When a neutral Al-on-Ga antisite in tetragonal ordered Sc0.5Al0.25Ga0.25N [P4/mmm, tetragonal] (32-atom simulation cell, with respect to the elemental phases) is calculated with GGA-PBE, the formation energy is -2.0 eV.